| formula | symmetry | system | functional | remark | maximum zone-center phonon frequency (no LO-TO splitting) [cm⁻¹] |
|---|---|---|---|---|---|
| triclinic Ca₂V₂O₇ | P-1 | +3% strain applied along the [010] axis | PBEsol | without LO-TO splitting | 909 |
| rhombohedral Cd₂Zn₃S₂Te₃ | R3m | (0001) in-plane biaxial strain of +2.4%, no out-of-plane cell relaxation | r2SCAN | without LO-TO splitting | 301 |
| stannite Ag₂CdSnSe₄ | - | - | PBEsol | without LO-TO splitting | 221 |
| tetragonal NbRhNi₂ | P4/mmm | - | PBEsol | without LO-TO splitting | 249 |
| trigonal MoTaNbC₃ | P-3m1 | - | PET-OMat-S (machine-learned potential) | without LO-TO splitting | 655 |
| rhombohedral InCu₂Sn₄ | R-3m | in the AgCu₂Sn₄ lattice | SevenNet-0 (machine-learned potential) | without LO-TO splitting | 162 |
| tetragonal HfNi₂Si₂ | I4/mmm | 10 GPa | HSEsol | without LO-TO splitting | 557 |
| trigonal NbWSi₂C₄ | P3m1 | - | PBEsol | without LO-TO splitting | 807 |
| trigonal SrBeSbH | P3m1 | uniaxial ε_[0001] = +3%, ε⊥ = 0 | SOGGA11 | without LO-TO splitting | 1406 |
| tetragonal AlBP₂ | P-4m2 | - | PBEsol | without LO-TO splitting | 667 |
| Li2GeSSe2 | Cmc21 | - | PBEsol | without LO-TO splitting | 349 |
| orthorhombic Ta₄Au | Fmmm | (010) in-plane biaxial strain of -3%, no out-of-plane cell relaxation | PET-OMAD-S (machine-learned potential) | without LO-TO splitting | 187 |
| orthorhombic SiH₃Br | Cmc2₁ | 3 GPa | LDA | doubtful: it relaxed to a cell whose proportions differ from the given one's by over 8%; without LO-TO splitting | 2228 |
| Ni2In | Fd-3m | on the lattice of Cu2In | HISS | doubtful: the run may have ended in a false, metastable or unconverged electronic or spin state; without LO-TO splitting | 302 |
| trigonal Ga₆P₅Sb | P3m1 | - | PBEsol | without LO-TO splitting | 371 |
| rhombohedral V₃Mo₂ | R-3m | -2.25% strain applied along the [0001] axis | PET-OMat-S (machine-learned potential) | without LO-TO splitting | 262 |
| Tl2MnCl5Br | I4mm | on the lattice of Cs2MnCl5Br | MACE-MPA-0 (machine-learned potential) | without LO-TO splitting | 309 |
| Cd3Sb2 | P-3m1 | - | PET-MAD-S 1.6 (machine-learned potential) | without LO-TO splitting | 123 |
| YPb2SbO6 | C2/m | +3% shear strain between [001] and [010] | MACE-MPA-0 (machine-learned potential) | without LO-TO splitting | 680 |
| trigonal ZrMoSe₃Te | P3m1 | 4 GPa | r2SCAN+rVV10 | without LO-TO splitting | 339 |
| cubic RbRaF₆ | Pm-3 | - | PET-MAD-S 1.6 (machine-learned potential) | without LO-TO splitting | 259 |
| cubic CrIr₃ | Pm-3m | (110) in-plane biaxial strain of +1.5%, no out-of-plane cell relaxation | r2SCAN | without LO-TO splitting | 194 |
| tetragonal La₆Zn₄AlIn | I4/mmm | - | PBEsol | without LO-TO splitting | 195 |
| tetragonal CuAuCdSnTe₄ | I-4 | - | PET-OMAD-S (machine-learned potential) | without LO-TO splitting | 177 |
| trigonal In₂Al₄P₃As₃ | P3m1 | - | r2SCAN+D4 | without LO-TO splitting | 462 |
| Co6ZnGaSn4 | P6/mmm | - | PET-OMat-S (machine-learned potential) | without LO-TO splitting | 287 |
| tetragonal Rb₂MgSnSe₄ | I-4 | - | PET-OMAD-S (machine-learned potential) | without LO-TO splitting | 299 |
| triclinic Hf₂NbV₅S₁₂ | P1 | +3.6% equibiaxial strain in (001) | MACE-MPA-0 (machine-learned potential) | without LO-TO splitting | 379 |
| tetragonal Nb₄Rh₄Ga₂BiSb | I-4 | - | B3LYP | without LO-TO splitting | 237 |
| tetragonal BaAu₃Si | I4mm | - | PBEsol | without LO-TO splitting | 308 |
| trigonal RbAgSnCl₆ | P312 | in the CsAgSnCl₆ lattice | LDA | without LO-TO splitting | 280 |
| rhombohedral ZnHfO₃ | R-3 | - | SevenNet-l3i5 (machine-learned potential) | without LO-TO splitting | 634 |